DFT results

## In2NiCu2Ag3 (R3m), under 15 GPa
r2SCAN results
unit-cell edge length a: 4.332 Å
c: 21.34 Å
mass density: 10.62 g cm⁻³
mean NN distance: 2.549 Å
distance from silver to the closest atom in its first coordination shell: 2.608 Å
d_max from Ag to its first coordination shell: 3.126 Å

## Pd4Sr2As3 (I-4m2), (001) plane strained biaxially by +1%
r2SCAN results
unit-cell edge length a: 4.381 Å
c: 19.78 Å
mass density: 7.224 g cm⁻³
mean NN distance: 2.662 Å
distance from strontium to the closest atom in its first coordination shell: 3.258 Å
d_max from Sr to its first coordination shell: 3.458 Å

## perovskite strontium ferrate(IV)
r2SCAN results
unit-cell edge length a: 3.834 Å
mass density: 5.641 g cm⁻³
mean NN distance: 2.076 Å
distance from strontium to the closest atom in its first coordination shell: 2.711 Å
d_max from Sr to its first coordination shell: 2.711 Å
experiment: a = 3.869 Å (perovskite, cubic or pseudocubic cell), density 5.488 g/cm³ (perovskite, from unit-cell volume)

## AlInS3 (P63/mmc)
PBEsol results
unit-cell edge length a: 3.937 Å
c: 15.21 Å
mass density: 3.872 g cm⁻³
mean NN distance: 2.415 Å
distance from sulfur to the closest atom in its first coordination shell: 2.273 Å
d_max from S to its first coordination shell: 2.649 Å